DFT results

HfMoZn4 (F-43m) | DFT-HSE06 | computed E$_{gap}$ 0.00 eV
tetragonal Mg$_4$La$_2$AlInO$_2$ (I4/mmm, no. 139) | vdW-DF-C09 | volume 20.4 Å³ per atom
cubic FeNi$_7$ (Fm$\bar{3}$m, no. 225) | DFT-PBEsol | minimum optical phonon frequency ω$_{min}$ at the Γ point (imaginary modes negative) 144.8 cm-1
In2PbCl6 (R3) | vdW-DF-C09 | minimum optical phonon frequency ω$_{min}$ at the Γ point (imaginary modes negative) 39.83 cm-1